Simulation summary

NV⁻ center in 3C-SiC with Ge at a side site and Sn at a back site under (−1, +2, −2)% strain by VASP (PBE) → axial zero-field splitting (ZFS) constant D 1508 MHz, C-13 Fermi contact constant AFC at C1 84.0 MHz, b(¹³C) at C1 21.5 MHz